Calculated properties

MoRu₂ (space group C2/c)
functional: GGA-PBEsol
intrinsic resistivity at 300 K: 18.6 μΩ·cm

Li₃Zn (space group Fm3̄m)
functional: r²SCAN
remark: doubtful: two programs disagree under PBEsol
intrinsic resistivity at 300 K: 20.4 μΩ·cm

SrIn₂ (space group P4/nmm)
functional: r²SCAN
intrinsic resistivity at 300 K: 27.7 μΩ·cm

TiTaW₂Mo₄ (space group R3̄m)
functional: r²SCAN
intrinsic resistivity at 300 K: 5.5 μΩ·cm

WMo (space group R3)
functional: r²SCAN
intrinsic resistivity at 300 K: 16.6 μΩ·cm

SrMg₃Ag₂ (space group P6/mmm)
functional: r²SCAN
intrinsic resistivity at 300 K: 10.4 μΩ·cm

ScYPt2 (space group Amm2)
functional: r²SCAN
intrinsic resistivity at 300 K: 21.8 μΩ·cm

YPt₂Al (space group R3̄m)
functional: GGA-PBEsol
intrinsic resistivity at 300 K: 13.2 μΩ·cm

WIr₅Al₄ (space group P4/mmm)
functional: GGA-PBEsol
intrinsic resistivity at 300 K: 10.5 μΩ·cm

Ca₂Ag₃Sn (space group R3̄m)
functional: GGA-PBEsol
intrinsic resistivity at 300 K: 19.2 μΩ·cm

Rh2Cu (space group I4/mmm)
functional: GGA-PBEsol
intrinsic resistivity at 300 K: 12.7 μΩ·cm

LaGaAl (space group Amm2)
functional: GGA-PBEsol
intrinsic resistivity at 300 K: 42.9 μΩ·cm